Simulation summary

Compound; Symmetry; System; Functional; Remark; Result
freestanding Ga₂O₃ membrane with (001) faces and 6 cation layers, taken from the β polymorph (C2/m); -; 2×1 slab supercell, top and bottom each binding 1 H₂O per 37 Å² cell, (hkl) in the 12.2 × 3.0 × 5.8 Å setting; r2SCAN+rVV10; not checked against measurements; "vertical distance from cation layer 1 to cation layer 2, counted from the surface and averaged over the upper and lower faces 2.723 angstrom; vertical distance from cation layer 2 to cation layer 3, counted from the surface and averaged over the upper and lower faces 2.930 angstrom; vertical distance from cation layer 3 to cation layer 4, counted from the surface and averaged over the upper and lower faces 2.710 angstrom"
isolated AlN(110) slab of 9 cation planes built from the B1 (Fm-3m) phase; -; before adsorption; PBEsol on r2SCAN+rVV10 geometries; not checked against measurements; "specific surface energy (mean of both faces) 3.43 J/m2; excess energy over wurtzite bulk (P63mc) 753.4 meV per cation; energy of the crystal that it was cut from relative to the bulk wurtzite (P63mc) phase 207.2 meV per cation; absolute difference in E_vac between the top and bottom surfaces 0.01 eV"
amorphous HfO₂/amorphous Al₂O₃ heterostructure; -; "Hf atom (bonded to 6 O at 2.01 to 2.40 Å; 2.3 Å from the defect's centre; 4.8 Å into the amorphous HfO2 from the interface) at an O vacancy (charge +2; 3.1 Å into the amorphous HfO2 from the interface) in a stack"; PBEsol ΔSCF on HSE06 geometries; "atoms' shifts narrowly missed their lab check; one small model of the interface; the frozen core made Hf's shifts 21% too large in test molecules"; "defect-induced shift in the Hf 4f binding energy of the same atom 0.58 eV; initial-state component of the Hf 4f CLS vs. the same atom in the defect-free cell 0.61 eV; screening part of the defect-induced Hf 4f core-level shift (same atom, with vs. without the defect) -0.03 eV"
gas-phase dissociative electron attachment e⁻ + Se(OH)(OMe) → Se(OH)⁻ + OCH3; -; -; B2GP-PLYP-D3(BJ)//ωB97X-D3(BJ); not checked against measurements; thermodynamic energy threshold E_thr at 0 K 0.71 eV
4H-SiC; P63mc; N on C's site next to N on C's site, 4H polytype, charge 0, Cs symmetry; PBEsol at r2SCAN's lattice; -; "average N–Si bond length (3 bonds) for the defect N atom farther from its nearest Si 1.855 angstrom; ⟨d(N–Si)⟩ (3 neighbors, defect N with the smaller minimum N–Si distance) 1.825 angstrom"
vacant N site near the boundary between SiO₂ and GaN(11̄00); -; z = 0.5 Å into GaN, with z = 0 at interface 1; DFT-r2SCAN; "one site in one model; shallow levels aren't counted; the defect moves or rebonds away from this site; includes a wider rearrangement of the stack; the carrier is trapped on other atoms nearby"; charge state with minimum formation energy at the GaN VBM 3 e
amorphous SiO₂/amorphous InGaZnO₄ heterostructure; -; "Si atom (bonded to 4 O at 1.57 to 1.70 Å; 2.1 Å from the defect's centre; 1.2 Å into the amorphous SiO2 from the interface) at an O vacancy with added 2 H (charge +4; 0.8 Å into the amorphous SiO2 from the interface) in a stack"; DFT-HSE06; "one small model of the interface; includes a wider rearrangement of the stack; the passivant doesn't stay bonded at the defect"; ground-state IAO charge of Si 1.78 e
[Mn(C₂H₂N₃)(H₂O)₅]+ in aqueous media; -; "octahedral, sextet, ligand bound by 1 ring N; ligand, in any protonation state: 1,2,4-triazole"; ωB97M-V/SMD//B3LYP-D4 with no outer waters; -; "HOMO energy -9.182 eV; LUMO eigenvalue (state may have diffuse character) 0.442 eV; ΔG_solv (implicit solvent) -372.9 kJ/mol; dipole moment (origin at the center of mass) 18.22 D"
In-Ga-Zn oxide (amorphous, 1:3:6 metal atomic ratio); -; O atom (bonded to 1 Ga and 3 Zn at 1.89 to 2.05 Å), defect-free quenched configuration #2; r2SCAN with semicore states; "such values missed their lab check; a learned potential made the glass"; ¹⁷O C_Q -1.88 MHz
monoclinic HfO₂; -; N atom occupying an O lattice site (N_O), oxygen site having 3 hafnium neighbours, mean distance 2.08 Å, excess of spin-up over spin-down worth 0 μB at charge +1 and 1 μB at charge 0; DD-r2SCAN; "one charge is never the lowest (negative U); a lower electronic state was found; such values missed their lab check"; "reorganisation energy λ for q = +1, starting at the q = 0 equilibrium geometry 2.24 eV; reorganisation energy λ for q = 0, starting at the q = +1 equilibrium geometry 4.33 eV"
an O vacancy near the interface of SiO2 on Si(001) (model 2); -; 1.4 Å into the Si from interface 1, total charge 0, reaction: Si-Si + H2 → Si-H + H-Si; HSE06 + transition-state theory with a kT/h prefactor; "one path at one site in one model; may include a change elsewhere in the stack; the reactants have a lower arrangement; not checked against measurements"; "log10 of the ZPE-corrected forward rate constant in s⁻¹ at 125 °C -14.0; log10 of the ZPE-corrected forward rate constant in s⁻¹ at 400 °C -2.8"
Nb((CH₃)₃CN)(N(CH₃)₂)3 + H₂O → Nb((CH₃)₃CNH)(N(CH₃)₂)3(OH) (addition, gas phase); -; -; transition-state theory with Eckart tunneling on r2SCAN-D4//ωB97X-D3(BJ); "not checked against measurements; may be far slower at low pressure"; "log₁₀[k_∞(100 °C)/(cm³ molec⁻¹ s⁻¹)] -15.2; log₁₀[k_∞(200 °C)/(cm³ molec⁻¹ s⁻¹)] -14.8; log₁₀[k_∞(300 °C)/(cm³ molec⁻¹ s⁻¹)] -14.6; log₁₀[k_∞(400 °C)/(cm³ molec⁻¹ s⁻¹)] -14.3"
sublimation 1/2 Al2(NEt2)2(tBu)2H2(s) → AlC8H20N(g); -; molecular crystal, SG P21/c, 2 f.u./primitive cell, hypothetical packing modeled on the Ga analog; rev-vdW-DF2; "this method missed its lab check on differences between like compounds; this functional's sublimation energies depend on the pseudopotentials"; "static energy of sublimation ΔE_sub, phonons and molecular vibrations excluded 175.5 kJ/mol; enthalpy of sublimation at 298 K, estimated as the static sublimation energy minus 2RT 170.5 kJ/mol"
gas-phase dissociative ionization e⁻ + Fe(chd)(CO)2 → Fe(CO)2 + chd⁺ + 2 e⁻; -; chd: 1,3-cyclohexadiene; PBE0-D3(BJ)//ωB97X-D3(BJ); "not checked against measurements; a ground state's spin is unsure"; thermodynamic energy threshold E_thr at 0 K 9.60 eV
a-Si₂N₂O; -; reaction Si-N + H2O → Si-OH + H-N of one molecule with one Si-N bond, one representative 1.75 Å bond, attacked Si coordinated by 1 O and 3 N, leaving N by 3 Si at 87° and 134° to that bond; r2SCAN on r2SCAN+rVV10 geometries; "barely checked against measurements; a learned potential made the glass; other bonds change too; probably about 0.2 eV too low, to judge by coupled cluster on molecules; includes the molecule's move from another atom, where it may react more easily; the attacked bond doesn't fully break"; activation energy relative to the molecule's lowest-energy state next to the bond 2.36 eV
wurtzite AlN doped with 8.33% Gd on the cation sites; -; (0001) film, equibiaxial strain -2%, one SQS realization, cell contents Al₄₄Gd₄N₄₈; DFT-PBEsol; not checked against measurements; "unit-cell edge length a 3.113 angstrom; c 5.112 angstrom"